Simulation summary

Formula; Theory; Minimum adsorbate–surface Si–Cu distance [Å]; Minimum adsorbate–surface C–Cu distance [Å]; Minimum adsorbate–surface O–Cu distance [Å]; Intra-adsorbate C–Si bond length [Å]; Intra-adsorbate Si–O bond length [Å]; Length of the longest O-C bond within the adsorbed species [Å]
Si(CH3)2(OC(CF3)(CHC(CF3)(O)))(ads) on Cu(111); rev-vdW-DF2; 2.39; 2.09; 2.11; 1.88; 1.69; 1.39